{"formula": "orthorhombic ScOsGe2", "sg": "Pbam", "xc": "r2SCAN meta-GGA", "calculated band gap E_g [eV]": 0.0}
{"formula": "monoclinic La4GeAs2S", "sg": "P2/m", "xc": "r2SCAN+rVV10", "calculated band gap E_g [eV]": 0.0}
{"formula": "monoclinic Mg2TaNi3Sb3", "sg": "Cc", "xc": "HSE06 hybrid DFT", "calculated band gap E_g [eV]": 0.6}
{"formula": "trigonal Fr2KBr3", "sg": "P-3m1", "xc": "HSE06 hybrid DFT", "calculated band gap E_g [eV]": 5.1}
{"formula": "rhombohedral KAgBr3", "sg": "R-3c", "xc": "HSE06 hybrid DFT", "calculated band gap E_g [eV]": 0.0}
{"formula": "orthorhombic MnV2O5", "sg": "Cmcm", "xc": "HSE06 hybrid DFT", "calculated band gap E_g [eV]": 2.1}
{"formula": "rhombohedral Fr2NaAl3F12", "sg": "R-3m", "xc": "HSE06 hybrid DFT", "calculated band gap E_g [eV]": 9.1}
{"formula": "orthorhombic CuFeO(PO4)", "sg": "Pnma", "xc": "HSE06 hybrid DFT", "calculated band gap E_g [eV]": 3.4}